Calculated properties

crystal & space group & case & method & remark & result \\
\hline
beta-Si3N4 & P63/m & Se on N's site, charge -3, on the N site with 3 Si at 1.73 to 1.74 Å & r2SCAN & such values missed their lab check & defect-induced change in the 1s binding energy of one nitrogen atom 4.1 Å from the center of the defect (initial-state model, relative to the perfect crystal) -1.23 eV \\
wurtzite GaN & P63mc & B on Ga's site next to a vacancy of Ga, charge -3 & r2SCAN & such values missed their lab check & defect-induced change in the 1s binding energy of one nitrogen atom 1.1 Å from the center of the defect (initial-state model, relative to the perfect crystal) -2.40 eV; initial-state N 1s BE shift vs. the perfect crystal (avg. of 2 atoms, 2.3 Å from defect center) -0.89 eV; initial-state N 1s core-level binding-energy shift relative to the perfect crystal (single atom 2.7 Å from the defect center, lower value of the 2 inequivalent sites at that distance) -2.60 eV; N 1s BE(defective) − BE(pristine), initial state only, single atom, higher-valued of 2 kinds of site at 2.7 Å from the defect centre -2.53 eV; defect-induced change in the 1s binding energy of one nitrogen atom 3.2 Å from the center of the defect (initial-state model, relative to the perfect crystal) -0.90 eV; defect-induced change in the 1s binding energy of one nitrogen atom 3.5 Å from the center of the defect (initial-state model, relative to the perfect crystal) -2.49 eV \\
wurtzite AlN & P6$_{3}$mc & substitutional O on the N site ($\mathrm{O_{N}}$), in the q = -1 charge state & r2SCAN & such values missed their lab check & initial-state ΔE$_{B}$(N 1s) w.r.t. perfect crystal (avg. of 2 atoms at r = 2.6 Å from defect center, lower-valued of 2 site types at this r) -0.73 eV; N 1s BE(defective) − BE(pristine), initial state only, single atom, higher-valued of 2 kinds of site at 2.6 Å from the defect centre -0.63 eV; defect-induced change in the 1s binding energy of one nitrogen atom 2.7 Å from the center of the defect (initial-state model, relative to the perfect crystal) -0.63 eV; initial-state ΔE$_{B}$(N 1s) w.r.t. perfect crystal (avg. of 2 atoms at r = 3.2 Å from defect center, lower-valued of 2 site types at this r) -0.33 eV; N 1s BE(defective) − BE(pristine), initial state only, single atom, higher-valued of 2 kinds of site at 3.2 Å from the defect centre -0.20 eV; defect-induced change in the 1s binding energy of one nitrogen atom 3.4 Å from the center of the defect (initial-state model, relative to the perfect crystal) -0.52 eV \\